Computed values

- CrB-type vanadium monoboride (Cmcm), -2.4% strain along [010], no Poisson relaxation: HISS (remark: without LO-TO splitting) highest phonon wavenumber at q = 0 (without LO–TO splitting) 822 1/cm
- SrNiGeN (P4/nmm): r²SCAN formation energy per atom -0.66 eV/atom
- BeHg2S3 (Imm2): GLLB-SC calculated VBM–CBM gap 1.45 eV
- Al4SnAs2Se (I-42m): PBEsol formation energy per atom -0.30 eV/atom
- CaCuGaAl2 (I4mm): PET-OMat-S (machine-learned potential) (remark: without LO-TO splitting) highest phonon wavenumber at q = 0 (without LO–TO splitting) 286 1/cm
- BaSnTe2 (R-3m): PET-OMat-S (machine-learned potential) bulk modulus B 33 GPa
- RuCu2Al4 (I4/mmm): PBEsol (remark: without LO-TO splitting) highest phonon wavenumber at q = 0 (without LO–TO splitting) 378 1/cm
- CsAg2Cl3 (Immm): PBEsol ε_s 9.3
- TiPtAuAg (I-4m2): SG4 calculated VBM–CBM gap 0.00 eV
- GaAl3N3P (Amm2): PET-OMat-S (machine-learned potential) formation energy per atom -0.81 eV/atom
- Ca2Zn2GeSn (P-6m2), on the lattice of Sr2Zn2GeSn: HSE06 (remark: without LO-TO splitting) highest phonon wavenumber at q = 0 (without LO–TO splitting) 210 1/cm
- TiZrWN3 (P-6): MS-B86bl electronic density of states near the Fermi level (within about 0.2 eV) 0.519 states/eV per atom
- In5P2As3 (Cm): r²SCAN atomic volume 27.4 Å3/atom
- CH (P-3m1): HSE06 calculated VBM–CBM gap 4.92 eV
- GeSn10C (P3m1): PBEsol calculated VBM–CBM gap 0.00 eV
- Pb5Se4Te (R3m), with the lattice vectors of Hg5Se4Te: BEEF-vdW calculated VBM–CBM gap 0.19 eV